Relaxed structures from a DFT study of Al(CH3) adsorbed on Al/Rh-terminated RhAl(110) precovered with 15.8 Al per nm²

They can include metastable forms and reference structures, such as a clean host or a free molecule. Learned potentials proposed many of the starting structures, and made any amorphous part.

A slab (Al49CH3Rh32), relaxed in rev-vdW-DF2 with the first 32 atoms held:
85
Lattice="10.3569 0 0 -3.4523 9.7646 0 0 0 25" pbc="T T F"
Rh 0.863 1.221 6
Al 3.452 1.221 6
Rh 6.042 1.221 6
Al 8.631 1.221 6
Al 0 3.662 6
Rh 2.589 3.662 6
Al 5.178 3.662 6
Rh 7.768 3.662 6
Rh -0.863 6.103 6
Al 1.726 6.103 6
Rh 4.315 6.103 6
Al 6.905 6.103 6
Al -1.726 8.544 6
Rh 0.863 8.544 6
Al 3.452 8.544 6
Rh 6.042 8.544 6
Al 0 0 8.114
Rh 2.589 0 8.114
Al 5.178 0 8.114
Rh 7.768 0 8.114
Rh -0.863 2.441 8.114
Al 1.726 2.441 8.114
Rh 4.315 2.441 8.114
Al 6.905 2.441 8.114
Al -1.726 4.882 8.114
Rh 0.863 4.882 8.114
Al 3.452 4.882 8.114
Rh 6.042 4.882 8.114
Rh -2.589 7.324 8.114
Al 0 7.324 8.114
Rh 2.589 7.324 8.114
Al 5.179 7.324 8.114
Rh 0.853 1.213 10.215
Al 3.438 1.207 10.218
Rh 6.058 1.209 10.231
Al -0.005 3.664 10.245
Rh 2.573 3.673 10.18
Al 5.186 3.68 10.219
Rh 7.774 3.657 10.227
Rh -0.858 6.099 10.226
Al 1.722 6.107 10.245
Rh 4.319 6.115 10.215
Al 6.908 6.108 10.246
Al -1.73 8.539 10.246
Rh 0.869 8.54 10.227
Rh 6.032 8.551 10.22
Al 8.621 1.225 10.265
Al 3.445 8.552 10.265
Al 5.127 0.039 12.34
Al 10.317 0.015 12.29
Al 1.718 2.455 12.263
Rh 4.302 2.451 12.276
Al 6.85 2.477 12.34
Al 3.437 4.886 12.263
Al 8.608 4.895 12.311
Al -0.019 7.341 12.311
Al 5.151 7.357 12.29
Rh -0.836 2.431 12.436
Rh 0.891 4.862 12.427
Rh 6.053 4.898 12.421
Rh -2.577 7.315 12.418
Rh 2.608 7.301 12.436
Rh -0.874 9.748 12.421
Rh 7.734 0.024 12.545
Al 3.19 1.547 14.4
Al 4.783 3.799 14.401
Al 8.181 1.732 14.578
Al -0.477 4.046 14.563
Al 1.205 6.425 14.563
Al 6.371 6.509 14.554
Al 2.821 8.797 14.577
Al -2.286 8.912 14.554
Al 0.503 1.678 14.819
Al 2.117 3.995 14.805
Al 3.764 6.289 14.818
Al -1.426 6.501 14.833
Al 5.448 8.965 14.752
Al 7.263 4.16 14.987
Al 0.226 8.854 14.987
Al 5.5 1.601 15.71
Al 7.456 0.22 16.715
H 5.429 8.969 18.609
C 4.532 9.606 18.578
H 8.205 0.777 19.114
H 3.721 9.09 19.112

A slab (Al49CH3Rh32), relaxed in rev-vdW-DF2 with the first 32 atoms held:
85
Lattice="10.3569 0 0 -3.4523 9.7646 0 0 0 25" pbc="T T F"
Rh 0.863 1.221 6
Al 3.452 1.221 6
Rh 6.042 1.221 6
Al 8.631 1.221 6
Al 0 3.662 6
Rh 2.589 3.662 6
Al 5.178 3.662 6
Rh 7.768 3.662 6
Rh -0.863 6.103 6
Al 1.726 6.103 6
Rh 4.315 6.103 6
Al 6.905 6.103 6
Al -1.726 8.544 6
Rh 0.863 8.544 6
Al 3.452 8.544 6
Rh 6.042 8.544 6
Al 0 0 8.114
Rh 2.589 0 8.114
Al 5.178 0 8.114
Rh 7.768 0 8.114
Rh -0.863 2.441 8.114
Al 1.726 2.441 8.114
Rh 4.315 2.441 8.114
Al 6.905 2.441 8.114
Al -1.726 4.882 8.114
Rh 0.863 4.882 8.114
Al 3.452 4.882 8.114
Rh 6.042 4.882 8.114
Rh -2.589 7.324 8.114
Al 0 7.324 8.114
Rh 2.589 7.324 8.114
Al 5.179 7.324 8.114
Rh 0.846 1.223 10.219
Al 3.451 1.231 10.233
Rh 6.046 1.215 10.22
Rh 7.771 3.646 10.215
Al -0.001 3.658 10.245
Rh 2.583 3.678 10.209
Rh -0.863 6.103 10.213
Al 1.737 6.119 10.23
Rh 4.33 6.096 10.22
Rh 6.053 8.531 10.231
Rh 0.863 8.56 10.196
Al 8.636 1.2 10.263
Al 5.184 3.651 10.252
Al 6.917 6.087 10.259
Al -1.735 8.535 10.259
Al 3.47 8.542 10.256
Al 6.938 2.389 12.294
Al 1.741 2.475 12.272
Al -1.7 4.829 12.278
Al 3.484 4.866 12.287
Al 5.236 7.272 12.3
Al 0.022 7.397 12.255
Al 1.745 9.748 12.287
Al 6.913 9.712 12.348
Rh 2.542 0.052 12.371
Rh -0.839 2.432 12.445
Rh 4.297 2.442 12.418
Rh 6.064 4.833 12.43
Rh 0.842 4.954 12.404
Rh 2.59 7.34 12.39
Rh 7.79 7.251 12.478
Rh 4.34 9.732 12.452
Al 3.9 0.81 14.536
Al 0.436 3.568 14.466
Al 2.216 5.73 14.532
Al -1.345 8.48 14.501
Al 5.647 2.976 14.604
Al -0.409 6.091 14.598
Al 3.966 7.899 14.576
Al 1.279 1.135 14.739
Al 7.399 5.081 14.69
Al 6.584 0.534 14.79
Al 8.333 2.528 14.785
Al 3.083 3.251 14.829
Al 4.849 5.426 14.767
Al 1.363 8.134 14.809
Al 9.192 0.14 14.928
Al 6.631 7.489 14.95
Al -1.081 4.342 16.42
C -1.197 4.586 18.368
H -1.513 5.61 18.613
H 8.437 3.884 18.808
H -0.215 4.407 18.832

A slab (Al49CH3Rh32), relaxed in rev-vdW-DF2 with the first 32 atoms held:
85
Lattice="10.3569 0 0 -3.4523 9.7646 0 0 0 25" pbc="T T F"
Rh 0.863 1.221 6
Al 3.452 1.221 6
Rh 6.042 1.221 6
Al 8.631 1.221 6
Al 0 3.662 6
Rh 2.589 3.662 6
Al 5.178 3.662 6
Rh 7.768 3.662 6
Rh -0.863 6.103 6
Al 1.726 6.103 6
Rh 4.315 6.103 6
Al 6.905 6.103 6
Al -1.726 8.544 6
Rh 0.863 8.544 6
Al 3.452 8.544 6
Rh 6.042 8.544 6
Al 0 0 8.114
Rh 2.589 0 8.114
Al 5.178 0 8.114
Rh 7.768 0 8.114
Rh -0.863 2.441 8.114
Al 1.726 2.441 8.114
Rh 4.315 2.441 8.114
Al 6.905 2.441 8.114
Al -1.726 4.882 8.114
Rh 0.863 4.882 8.114
Al 3.452 4.882 8.114
Rh 6.042 4.882 8.114
Rh -2.589 7.324 8.114
Al 0 7.324 8.114
Rh 2.589 7.324 8.114
Al 5.179 7.324 8.114
Rh 0.859 1.208 10.215
Al 3.456 1.217 10.246
Rh 6.037 1.224 10.226
Al 8.627 1.215 10.246
Al -0.008 3.643 10.218
Rh 2.605 3.651 10.18
Al 5.183 3.659 10.245
Rh 7.762 3.666 10.228
Rh -0.88 6.115 10.232
Al 1.741 6.117 10.219
Rh 4.325 6.111 10.215
Rh 0.857 8.548 10.228
Al 3.456 8.549 10.246
Rh 6.051 8.537 10.22
Al 6.915 6.098 10.265
Al -1.719 8.536 10.265
Al 1.742 2.438 12.262
Al 6.927 2.429 12.311
Al -1.672 4.847 12.341
Rh 0.877 4.872 12.276
Al 3.46 4.869 12.263
Al 0.052 7.284 12.34
Al 5.219 7.309 12.29
Al -3.425 9.731 12.289
Al 1.745 9.748 12.311
Rh 2.571 0.023 12.436
Rh 7.756 0.009 12.418
Rh 9.482 2.425 12.421
Rh 4.287 2.461 12.427
Rh 6.014 4.892 12.436
Rh 2.601 7.34 12.422
Rh -2.555 7.3 12.546
Al 0.395 3.521 14.4
Al 1.986 5.776 14.401
Al 9.164 0.817 14.553
Al 3.974 0.899 14.563
Al 5.655 3.279 14.563
Al 7.352 5.594 14.577
Al 4.014 8.178 14.555
Al -1.093 8.29 14.578
Al 6.604 0.823 14.834
Al 1.414 1.032 14.818
Al 3.061 3.328 14.806
Al 4.673 5.646 14.819
Al 6.638 8.127 14.753
Al 8.272 3.166 14.986
Al 1.502 8.235 14.987
Al -0.327 5.716 15.709
Al -2.277 7.104 16.716
C 7.555 7.483 18.579
H 6.647 8.103 18.612
H 7.355 6.547 19.123
H -1.998 8.02 19.105

A slab (Al48Rh32), relaxed in rev-vdW-DF2 with the first 32 atoms held:
80
Lattice="10.3569 0 0 -3.4523 9.7646 0 0 0 25" pbc="T T F"
Rh 0.863 1.221 6
Al 3.452 1.221 6
Rh 6.042 1.221 6
Al 8.631 1.221 6
Al 0 3.662 6
Rh 2.589 3.662 6
Al 5.178 3.662 6
Rh 7.768 3.662 6
Rh -0.863 6.103 6
Al 1.726 6.103 6
Rh 4.315 6.103 6
Al 6.905 6.103 6
Al -1.726 8.544 6
Rh 0.863 8.544 6
Al 3.452 8.544 6
Rh 6.042 8.544 6
Al 0 0 8.114
Rh 2.589 0 8.114
Al 5.178 0 8.114
Rh 7.768 0 8.114
Rh -0.863 2.441 8.114
Al 1.726 2.441 8.114
Rh 4.315 2.441 8.114
Al 6.905 2.441 8.114
Al -1.726 4.882 8.114
Rh 0.863 4.882 8.114
Al 3.452 4.882 8.114
Rh 6.042 4.882 8.114
Rh -2.589 7.324 8.114
Al 0 7.324 8.114
Rh 2.589 7.324 8.114
Al 5.179 7.324 8.114
Rh 0.864 1.22 10.214
Al 3.448 1.223 10.246
Rh 6.042 1.22 10.215
Al 8.627 1.224 10.247
Al -0.004 3.665 10.247
Rh 2.59 3.662 10.214
Al 5.174 3.665 10.246
Rh 7.769 3.661 10.214
Rh -0.862 6.102 10.215
Al 1.722 6.106 10.247
Rh 4.316 6.102 10.214
Al 6.901 6.106 10.247
Al -1.73 8.547 10.247
Rh 0.864 8.543 10.214
Al 3.448 8.547 10.247
Rh 6.042 8.544 10.215
Al 5.146 0.023 12.295
Al 10.324 0.023 12.297
Al 1.693 2.464 12.296
Al 6.872 2.464 12.295
Al 3.42 4.906 12.296
Al 8.599 4.906 12.298
Al -0.033 7.346 12.298
Al 5.146 7.347 12.297
Rh -0.857 2.438 12.415
Rh 4.32 2.438 12.413
Rh 0.869 4.878 12.415
Rh 6.048 4.878 12.413
Rh -2.583 7.319 12.414
Rh 2.595 7.319 12.415
Rh -0.857 9.76 12.413
Rh 4.322 9.76 12.416
Al 2.913 1.603 14.535
Al 8.09 1.601 14.536
Al -0.538 4.045 14.536
Al 4.638 4.043 14.535
Al 1.185 6.483 14.536
Al 6.366 6.486 14.533
Al -2.267 8.924 14.533
Al 2.913 8.927 14.536
Al 0.286 1.629 14.905
Al 5.463 1.63 14.909
Al 2.012 4.07 14.913
Al 7.191 4.07 14.901
Al -1.44 6.511 14.915
Al 3.738 6.511 14.905
Al 0.286 8.951 14.901
Al 5.464 8.953 14.915
